Calculated properties

- γ-CuI: AFQMC cohesive energy 2.856 eV/atom [experimental value: cohesive energy = 2.66 eV per atom (heats of formation)]
- H₃OCl (No. 160): AFQMC cohesive energy 3.181 eV/atom
- NaO₂Cl (No. 15): AFQMC cohesive energy 2.688 eV/atom
- GaRbH₄ (No. 216): AFQMC cohesive energy 2.429 eV/atom
- Sr₂K₂AsP (No. 115): AFQMC cohesive energy 2.754 eV/atom
- BiMgBaH (No. 156): AFQMC cohesive energy 2.909 eV/atom
- BiSrBaSbO₆ (No. 8): AFQMC cohesive energy 4.781 eV/atom
- AsOF (P21): AFQMC cohesive energy 3.888 eV/atom